Simulation summary

transition-state theory on r²SCAN+rVV10 gives the reaction [C5H7O2]* + Ru(cymene)(chd) → [C5H7O2]Ru(cymene)* + chd (Ru(cymene)(chd) = (1,3-cyclohexadiene)(p-cymene)ruthenium) at a full inhibitor layer of acetylacetone (enol) (bound by Hacac + NH2* → C5H7O2* + NH3; 3.4 per nm²) on a-Si3N4 slab terminated by NH2 (4.3 nm⁻²) and NH (4.3 nm⁻²) (supercell area 1.16 nm², p_gas = 10 Pa) (remark: not checked against measurements; its edge-sharing tetrahedra may be unusually reactive; no saddle was found; one patch of a glass that a learned potential made; the products lie above the transition state; the slab has a lower form; with estimated vibrations) a log10(r_net / s⁻¹) per site at 150 °C, competing reactions neglected of -23.8, a log10(r_net / s⁻¹) per site at 250 °C, competing reactions neglected of -19.0 and a log10(r_net / s⁻¹) per site at 350 °C, competing reactions neglected of -15.7.

optB88-vdW//r²SCAN+rVV10 predicts that HfCl4 adsorbed on a full inhibitor layer of pivalic acid (bound by tBuCOOH + OH* → C5H9O2* + H2O; 3.3 per nm²) on a-HfO2 with a surface OH coverage of 6.7 per nm² (cell footprint 1.19 nm²) (remark: not checked against measurements; it binds more strongly between the inhibitors; one patch of a glass that a learned potential made) has a molecular adsorption energy (negative if bound) of -0.59 eV.

rev-vdW-DF2//r²SCAN+rVV10 gives the reaction O-H* + Ni(dmap)2 → O-Ni(dmap)* + Hdmap (Ni(dmap)2 = bis(1-dimethylamino-2-propoxo)nickel) at a full inhibitor layer of (dimethylamino)trimethylsilane (bound by SiMe3(NMe2) + H* → SiC3H9* + C2H7N; 2.8 per nm²) on amorphous SiO2 with 4.1 OH per nm² (1.45 nm² cell) (remark: not checked against measurements; from a constrained structure, not a true saddle; its electronic state is in doubt; one patch of a glass that a learned potential made; the slab has a lower form) a transition-state energy relative to the separated reactants of 3.00 eV and a shift of the transition-state energy by the inhibitor, inhibited less uninhibited surface, each at its best site of 4.31 eV.

transition-state theory on r²SCAN+rVV10 gives the reaction HfCl4 → HfCl3* + Cl* at a full inhibitor layer of butylamine (bound by BuNH2 → C4H10N* + ½ H2; 6.1 per nm²) on bare W(110) slab (supercell area 1.48 nm², p_gas = 10 Pa) (remark: not checked against measurements; a higher saddle may lie on the way; from a constrained structure, not a true saddle; the top may be a constrained point on the way into the layer; with estimated vibrations) a log10 of the prefactor of the reaction from the adsorbed state in s⁻¹ at 250 °C of 11.3 and a log k_b (base 10, backward reaction, s⁻¹) at 250 °C of -0.4.